Crystal & Symmetry & System & Method & Remark & Result \\
\hline
wurtzite gallium nitride & - & cadmium–calcium complex (CdGa–CaGa), charge -1, spin 1/2, about Cs symmetry, nucleus: Ga with 4 N at 1.94 to 1.96 Å, 3.34 Å from the atom with the most spin & PBEsol on HSE06 geometries & the isotropic part lacks core polarization & A_iso(⁶⁹Ga) -9.24 MHz; b(⁶⁹Ga) (axial hf term, A∥ = a + 2b) 0.42 MHz \\
polar Pca2₁ phase of Hf0.5Zr0.5O2 with 6.25 cat.% Ge and 6.25 cat.% Ti & - & no applied stress, one quasirandom Hf14Zr14Ge2Ti2O64 supercell, single-domain homogeneous reversal, Pbcm-mediated, O crossing from one side of the cation planes to the other & r2SCAN meta-GGA & not checked against measurements & ΔE_sw (switching barrier) 161.9 meV per formula unit; energy difference between the reversed and initial states at fixed dopant positions 0.0 meV per formula unit; half the switched polarization along c 85.9 μC cm⁻² \\
A-lanthanum oxide & - & chromium substitutional on lanthanum (CrLa), charge +1, spin 1, about C3v symmetry, nucleus: La with 7 O at 2.33 to 2.69 Å, 3.38 Å from the atom with the most spin, mean of 3 alike & PBEsol on HSE06 geometries & - & N↑ − N↓ in the atom's Voronoi cell 0.007 electrons \\
the gas-phase protolysis ScBr3 + H2O2 → Sc(OOH)Br2 + HBr & - & - & ωB97M-V//ωB97X-D3(BJ) & this method missed its lab check on transition metals' reaction enthalpies & enthalpy change of the reaction at 298 K -19.8 kJ/mol; Gibbs free energy change for the reaction at 100 °C and 1 bar -17.4 kJ/mol; Gibbs free energy change for the reaction at 200 °C and 1 bar -17.0 kJ/mol; Gibbs free energy change for the reaction at 300 °C and 1 bar -16.8 kJ/mol; Gibbs free energy change for the reaction at 400 °C and 1 bar -16.7 kJ/mol \\
amorphous AlOF & - & ligand transfer F* + HI → I* + HF, which hands I to a top Al atom (originally bonded to 4 F and 2 O), A = 1.39 nm² per surface cell & RPBE//r²SCAN+rVV10 & r2SCAN+rVV10 missed its lab check on barriers; a higher saddle may lie on the way; a lower path may exist; one site of one small amorphous model; the barrier may be largely the molecule's release from another site; the starting site has a lower form & E_a from the adsorbed state 1.04 eV; E_TS relative to the separated reactants 0.98 eV; transition-state energy relative to the adsorbed products 0.01 eV; highest overall barrier between any state and a later state, with the desorption step counted 1.04 eV \\
gaseous AlF & - & name: aluminium monofluoride & binary-encounter-Bethe (BEB) theory on Hartree-Fock orbitals with an ωB97M-V threshold & this method missed its lab check & peak value of the total electron ionisation cross-section Q_ion 3.94 Å² \\
Ag adatom on bare GaAs(110) & - & - & transition-state theory on rev-vdW-DF2 with r²SCAN+rVV10's prefactor & the same calculation in r2SCAN+rVV10 missed its lab check on barriers; the prefactor is assumed, and may be tenfold off; only a scale, as the barrier is under 3 kT & hop frequency per pathway in the easiest direction at 400 °C 8.5e+10 s⁻¹ \\
h-boron nitride & P63/mmc & vacancy–nitrogen complex (VB–NB), at the measured lattice, charge 0, spin 1/2, about Cs symmetry, nucleus: B with 3 N at 1.38 to 1.55 Å, 3.7 Å from the atom with the most spin & r²SCAN on HSE06 geometries & - & C_Q(¹¹B) 2.96 MHz; N↑ − N↓ in the atom's Voronoi cell 0.009 electrons \\
near-interfacial V_O defect containing 2 added H atoms, a-ZrO2 on a-SiO2 & - & 1.2 Å deep in a-ZrO2, measured from interface 1 & HSE06 hybrid DFT & one site in one model; this method missed its lab check & isotropic Zr-91 hyperfine coupling constant of the atom with the largest spin density, charge state +1 -55.2 MHz \\
hydroxylated m-HfO2(001) (7.6 bridging OH nm⁻²) & - & reaction O-Zr(C5H5)(NMe2)2* + H2O → O-Zr(C5H5)(NMe2)(OH)* + HNMe2 (co-reactant's ligand exchange; following O-H* + ZrCp(NMe2)3 → O-Zr(C5H5)(NMe2)2* + HNMe2; the grafted Zr is bonded to two O and one OH of the surface), lateral cell size 1.06 nm² & transition-state theory on RPBE//r²SCAN+rVV10 & r2SCAN+rVV10 missed its lab check on barriers; a higher saddle may lie on the way; the barrier may be largely the molecule's release from another site & log10 reaction rate (s⁻¹ per free site, from the gas, 1 Torr, 100 °C) -7.7; log10 reaction rate (s⁻¹ per free site, from the gas, 1 Torr, 200 °C) -5.7; log10 reaction rate (s⁻¹ per free site, from the gas, 1 Torr, 300 °C) -4.3; log10 reaction rate (s⁻¹ per free site, from the gas, 1 Torr, 400 °C) -3.3 \\
amorphous Ga-Zn oxide (Ga:Zn = 2:1) & - & Ga atom (with a share of the trapped electrons; neighbours O at 1.84, 1.91 and 2.28 Å; nearest metal Zn at 2.36 Å; 3.2 Å from the defect) at interstitial H (charge -1; as a hydroxyl; nearest metals Ga at 2.4 Å, Zn at 2.5 Å, Zn at 2.6 Å, Zn at 2.6 Å and Ga at 2.7 Å) & r2SCAN meta-GGA & a learned potential made the glass; metals trap two of the electrons; includes a lasting rearrangement of the glass & sphere-projected s population difference for the same atom (defective minus defect-free) 0.19 \\
a-InGaZnO (In:Ga:Zn = 1:2:1) & - & Ga atom (bonded to 4 O and 1 H; to 4 O without the defect; 1.77 Å from the defect) at interstitial H (charge -1; as H on metal; nearest metals Ga at 1.6 Å, Ga at 1.8 Å, Ga at 2.8 Å, In at 3.0 Å and Ga at 3.2 Å) & r2SCAN meta-GGA & such values missed their lab check; a learned potential made the glass; usually not the lowest form at this charge & ⁷¹Ga quadrupole coupling C_Q (eQV_zz/h) -17.6 MHz; EFG asymmetry parameter η 0.40 \\